When tetragonal BeCdZn$_2$S$_4$ in I$\bar{4}$2m is calculated with AK13, the mean clamped-ion dielectric constant is 4.772, the orientationally averaged refractive index in the long-wavelength limit is 2.185 and the birefringence Δn (n$_e$ − n$_o$) is -0.040.